Computed values

transition-state theory on RPBE with r2SCAN+rVV10's prefactor run on lone Al ad-atom on Cu(110) (remark: the same calculation in r2SCAN+rVV10 missed its lab check on barriers) finished: rate constant k_hop(25 °C) per path, second easiest direction = 0.00013 s⁻¹, rate constant k_hop(100 °C) per path, second easiest direction = 0.30 s⁻¹, rate constant k_hop(250 °C) per path, second easiest direction = 2000 s⁻¹, rate constant k_hop(400 °C) per path, second easiest direction = 260000 s⁻¹